Calculated properties

PBE0@PBE predicts that a sheet of InGaSe2 in R3m (4 layers) (remark: doubtful) has an electron affinity of 3.81 eV.
DFT (PBE) gives a two-dimensional crystal of Sn3S5Se (remark: doubtful) an electron affinity of 5.32 eV.
DFT (PBEsol) gives a sheet of GaAlTe2 (under -0.8% of biaxial strain in its plane) (remark: doubtful) an electron affinity of 3.66 eV.
HSE06@PBE gives a two-dimensional crystal of WSeTe (with +1.2% equibiaxial strain applied in the sheet plane) (remark: doubtful) an electron affinity of 3.57 eV.